Simulation summary

NaAlS2 in R-3m by RPA@r2SCAN => E$_{f}$ -1.27 eV per atom
W$_{2}$RhAl in I4/mmm by hybrid DFT (HSE06) => calculated band gap E$_{g}$ 0.00 eV
AgBrCl in P21/m, +2% uniaxial strain along [010] by vdW-DF-C09 => near-Fermi-level density of states (DOS, window half-width ≈ 0.2 eV) 0.814 states/eV per atom, strain energy 1.431 meV per atom, axial stress under uniaxial loading (tensile positive) 0.713 GPa
Zn$_{2}$SnSiAs$_{4}$ in I$\bar{4}$2m by TASK => m$_{e}$* 0.17 m_0
MgAgGaSe$_{2}$S in P1 by hybrid DFT (HSE06) => highest phonon frequency at q = 0 for the cell used in the calculation 381.5 1/cm, enthalpy of mixing ΔH$_{mix}$ from the Cm end members MgAgGaSe$_{3}$ and MgAgGaS$_{3}$ -4.097 meV per atom
rutile stannic oxide, +3% equibiaxial strain in (100) by hybrid DFT (HSE06) => lattice parameter c 3.284 Å, volumetric mass density 6.798 g/cm^3, average distance from each atom to its closest neighbor 2.059 Å, d$_{min}$(O–first shell) 2.059 Å, longest O–neighbour distance in the first coordination sphere 2.090 Å, out-of-plane strain normal to (100) -3.748 % [experiment: unstrained SnO2 (cassiterite, P42/mnm): density 7 g/cm³ (synthetic); unstrained SnO2 (rutile, P42/mnm): a = 4.737, c = 3.186 Å (low temperature)]
MgZn$_{5}$S$_{4}$Se$_{2}$ in P3m1 by optPBE-vdW (remark: without LO-TO splitting) => maximum zone-center phonon frequency (no LO-TO splitting) 380 1/cm
NbPt$_{2}$ in I4/mmm by mTASK => near-Fermi-level density of states (DOS, window half-width ≈ 0.2 eV) 0.389 states/eV per atom, Fermi-surface average of v$_{F}$ 5.676 10⁵ m/s